Task: estimate the rev-vdW-DF2 result for ordered InTe0.5S0.5 [P3m1].
Answer: total magnetic moment per atom 0.00 μ_B/atom

Q: What does DFT-r2SCAN give for Hf2CoP [P21/m]?
A: The formation enthalpy is -0.93 eV per atom.

Q: What does DFT-r2SCAN give for wurtzite-stannite Cu2HgGeS4?
A: The shear modulus G is 29 GPa and the tensile modulus is 78 GPa.

Q: What does the study of doping limits (r²SCAN, against HSE06's band edges) give for LaTa3O9 [Pnma]?
A: The n-type Fermi-level limit below EC is 0.01 eV and the p-type doping limit relative to the valence band maximum is 1.63 eV.

Task: estimate the r²SCANh result for Ba3NiO4 [R-3].
Answer: calculated band gap Eg 2.97 eV

Q: What does r²SCAN+rVV10 give for the (12-1) face of MgGa2Te2Se2 [C2]?
A: The surface energy is 0.57 J/m^2.

Q: What does r²SCAN, against HSE06's band edges give for a Mg interstitial in Cu2CdSnSeS3 [Cm]?
A: The donor level below the CBM is 0.16 eV and the energy separation between the deepest defect level and the nearest band edge is 0.16 eV.

Q: What does DFT-r2SCAN give for a Cu interstitial in Ni8Pd3As4 [Fm-3m]?
A: The relaxation volume of one Cu interstitial is 12.8 Å3 and the change in total magnetization of the cell upon insertion of one Cu atom is 0.00 Bohr magnetons.

Q: What does DFT-PBEsol give for the (01-15) face of Ta2NbC2 [R-3m]?
A: The workfunction is 4.15 eV.

Task: estimate the DFT-r2SCAN result for CaMg2Ga4 [I4/mmm].
Answer: total magnetic moment per atom 0.00 μ_B/atom

Q: What does r²SCAN+rVV10 give for trititanium pentoxide (Ti3O5) [C2/m]?
A: The formation enthalpy is -3.28 eV per atom.
In the lab, it shows a formation enthalpy of -584 kcal/mol (298 K).

Task: estimate the DFT-r2SCAN result for Gd8Lu7YO24 [P-1].
Answer: density 8.88 g/cm^3, energy above the convex hull of competing phases 50 meV/atom and cohesive energy of the solid 7.11 eV per atom

Q: What does r²SCAN+rVV10 give for V3Si2O8 [P21/c] (remark: the magnetic order is undecided)?
A: The total magnetic moment per atom is 0.54 μ_B/atom.

Q: What does r²SCAN+U+rVV10 give for Mn2Ti3O8 [C2/m]?
A: The site magnetic moment (max.) is 4.20 Bohr magnetons, the saturation magnetisation μ_0M_s is 0.00 T and the min(E_non-FM) − EFM is -2 meV per magnetic atom.

Q: What does DFT-r2SCAN give for Zr4TaAl3 [I4/mcm]?
A: The density is 6.53 g/cm^3, the energy above the convex hull of competing phases is 37 meV/atom, the cohesive energy of the solid is 5.60 eV per atom and the D(EF) is 0.60 per eV per atom.

Q: What does r²SCAN+U give for PdCrTiO6 [P42nm]?
A: The formation enthalpy is -1.94 eV per atom.

Task: estimate the DFT-r2SCAN result for Ta5NbC6 [C2/m].
Answer: mean atomic volume 11.1 Å3/atom

Task: estimate the HSE06+D3 result for NaInTe2 [I4/mcm].
Answer: formation enthalpy -0.71 eV per atom

Task: estimate the G0W0 from r²SCAN result for TlBiO3 [Pna21].
Answer: one-shot GW band gap 2.33 eV

Q: What does DFT-r2SCAN give for CaPd6In6 [Immm]?
A: The formation enthalpy is -0.59 eV per atom.

Q: What does the study of a defect (r²SCAN, against HSE06's band edges) give for a K interstitial in ordered Mg0.5Zn0.5S [P-4m2]?
A: The mid-gap defect formation energy in the most favourable chemical-potential limit is 2.94 eV and the formation energy of the interstitial with the Fermi level at midgap, referenced to the pure element is 1.70 eV.

Task: estimate the DFT-HSE06 result for AgCuSe2 [P21/c].
Answer: calculated minimum direct band gap 1.21 eV and calculated E_gap with SO coupling 0.84 eV

Task: estimate the r²SCAN+U result for NiZr(BO3)2 [R-3].
Answer: total magnetic moment per atom 0.00 μ_B/atom

Q: What does DFT-r2SCAN give for Lu3AlO6 [R-3]?
A: The mean atomic volume is 12.4 Å3/atom.